Simulation summary

According to r2SCAN meta-GGA, Pd3S2 [R32] has an atomic volume of 17.2 A^3/atom.
According to r2SCAN meta-GGA, the (21$\bar{3}$1) surface of ScHfVAl$_{3}$ intermetallic [R3m] has an E$_{surf}$ of 1.91 J m-2.